Computed values

| compound | space group | system | method | remark | quadrupole coupling eQVzz/h of ⁵⁹Co [MHz] |
|---|---|---|---|---|---|
| hexagonal La2O3 | P-3m1 | Co on La's site, charge +1, spin 5/2, about C3v symmetry, nucleus: Co with 4 O at 1.79 to 1.84 Å, part of the defect and with the most spin | DD-PBE0 on HSE06 geometries | not checked against measurements | 71.6 |